DFT results

When RuPd$_{2}$Pt$_{3}$Si$_{3}$ (space group Amm2, No. 38) is calculated with PET-OMat-S (machine-learned potential) (remark: without LO-TO splitting), the highest-frequency Γ mode without LO–TO splitting is 397 cm⁻¹.

We ran HSE on LiGaS$_{2}$ (space group P$\bar{3}$m1, No. 164) (biaxially strained by +1.5% in the (0001) plane) and found that its computed electronic band gap is 2.38 eV. In the lab, unstrained LiGaS2 (Pna21) shows a band gap of 4.15 eV.

We ran r²SCAN on ScGeSe$_{2}$I (space group I$\bar{4}$m2, No. 119) and found that its enthalpy of formation is -0.90 eV per atom.

We ran HSE06@PBE on ordered Ge$_{2.5}$Si$_{0.5}$N$_{4}$ (space group R$\bar{3}$m, No. 166) (biaxially strained by +1.5% in the (11$\bar{2}$0) plane) and found that its computed electronic band gap is 2.92 eV.

We ran r²SCAN on Sn$_{2}$GeSe$_{6}$ (space group P$\bar{3}$1m, No. 162) and found that its computed electronic band gap is 0.43 eV.

When greenockite (CdS) (biaxially strained by -1% in the (0001) plane) is calculated with GGA-PBEsol, the softest optical mode frequency at q = 0 (negative if unstable) is 40.93 cm⁻¹.

We ran r²SCAN on cubic ZrO2 (space group Fm-3m) and found that its density is 6.199 g/cm³, its ⟨d$_{NN}$⟩ is 2.205 Å, its lattice constant a is 5.092 Å and its mean bond length between the Zr site and its 8 nearest neighbours is 2.205 Å. Experimentally, ZrO2 (Fm-3m) has a density of 5.89 g/cm³ (cubic, single crystal) and a = 5.101 Å (cubic, 298 K, in oxidized Zr(Cr0.4Fe0.6)2 powder, XRD Rietveld).

When KBiO$_{3}$ (space group Pm$\bar{3}$m, No. 221) (at the lattice parameters of KNbO$_{3}$) is calculated with GGA-PBE (remark: without LO-TO splitting), the highest-frequency Γ mode without LO–TO splitting is 774 cm⁻¹.

We ran HSE06@PBE on ordered In$_{0.25}$Ga$_{0.75}$Te$_{0.5}$Se$_{0.5}$ (space group P3m1, No. 156) (biaxially strained by +2% in the (0001) plane) (remark: doubtful: the gap is so narrow that the bands may be crossed or inverted) and found that its computed electronic band gap is 0.05 eV.

We ran r²SCAN on GeBiSbTe4 (space group C2/m) (+1% biaxial strain in the (001) plane) (remark: doubtful: the average over energy may be far from the value at the Fermi level itself, and can even change the other way) and found that its DOS within ~0.4 eV of E$_{F}$ is 0.394 states/eV per atom.

When ordered Na$_{1.5}$Li$_{1.5}$As (space group P3m1, No. 156) is calculated with GW (G₀W₀@PBEsol), the computed direct band gap is 1.223 eV.

We ran LDA on a 2D form of VNbS$_{4}$ and found that its net spin moment is 0.00 μB per atom.

We ran MACE-MPA-0 (machine-learned potential) on Pt$_{2}$NiGe$_{2}$ (space group Amm2, No. 38) (uniaxial strain ε = +0.5% along [100]) and found that its strain energy per atom is 0.166 meV per atom and its σ$_{uniaxial}$ (tensile > 0) is 0.686 GPa.

When beta-NaS ((0001) in-plane biaxial strain of +3%, no out-of-plane cell relaxation) is calculated with PBE+D3(BJ), the effective mass of electrons is 0.58 m0.

When Sc$_{2}$In$_{3}$GaN$_{6}$ (space group P4mm, No. 99) (uniaxial strain ε = -2.4% along [001]) is calculated with GGA-PBE, the average strain perpendicular to the loading direction is 0.809 %.

We ran rSCAN on PbCdS$_{2}$ (space group R3m, No. 160) and found that its computed direct band gap is 2.016 eV.

We ran PBE+D3 on matlockite-type BaFI (uniaxial strain ε = +1.6% along [100]) and found that its effective mass of electrons is 0.46 m0.

We ran GGA-PBE on Pt$_{2}$PdNiSi$_{4}$ (space group Pm, No. 6) (biaxially strained by +2% in the (001) plane) and found that its DOS within ~0.2 eV of E$_{F}$ is 0.242 states/eV per atom.

When β-Si$_{3}$N$_{4}$ (space group P6$_{3}$/m, No. 176) ([11$\bar{2}$0], [1$\bar{1}$00] shear strain component = +2.25%) is calculated with SevenNet-0 (machine-learned potential), the strain energy per atom is 1.841 meV per atom and the shear component of the stress tensor is 2.481 GPa.

We ran GGA-PBEsol on orthorhombic LuCrO$_{3}$ (biaxially strained by +1% in the (001) plane) (remark: not the ground state) and found that its net spin moment is 0.60 μB per atom.

When CuSr$_{2}$CBr (space group P4/mmm, No. 123) is calculated with PET-OMAD-S (machine-learned potential), the polycrystalline shear modulus in the Voigt-Reuss-Hill approximation is 20.63 GPa and the E$_{VRH}$ is 54.59 GPa.

We ran r²SCAN on ZrWMo$_{2}$N$_{4}$ (space group P2/m, No. 10) (under 1.5 GPa pressure) and found that its maximum first-shell bond length around molybdenum is 2.225 Å and its (V − V$_{0}$)/V$_{0}$ is -0.445 %.

We ran PBE+D3(BJ) on demicheleite-(Br) (BiSBr) (uniaxial strain ε = +2.4% along [001]) and found that its maximum first-shell bond length around bromine is 3.052 Å and its average strain perpendicular to the loading direction is -0.678 %.

We ran PET-MAD-S 1.6+D3(BJ) (machine-learned potential) on monoclinic InSe (biaxially strained by +3.6% in the (001) plane) and found that its strain energy per atom is 13.14 meV per atom and its average in-plane stress (tensile positive) is 2.260 GPa.